Computed values

## Ni(CO)4 adsorbed on Al/Ni-terminated NiAl(110) precovered with 12.8 Al per nm², 0.94 nm² cell
rev-vdW-DF2 results
remark: the surface itself rearranges; an adsorbed state may be short-lived
smallest bond length between Ni of the adsorbate and Al of the surface: 2.48 Å
smallest bond length between C of the adsorbate and Al of the surface: 2.03 Å
smallest bond length between O of the adsorbate and Al of the surface: 1.85 Å
r_max(Ni–C), adsorbate-internal bonds: 2.15 Å
r_max(C–O), adsorbate-internal bonds: 1.53 Å